PBEsol predicts that ZnCNi3 (Pm-3m) has a density of states within about 0.2 eV of the Fermi level of 0.818 states/eV per atom, a Drude plasma energy (mean over directions) of 3.601 eV and a resistivity times mean free path, ρλ (mean over directions) of 10.68 10⁻¹⁶ Ω m².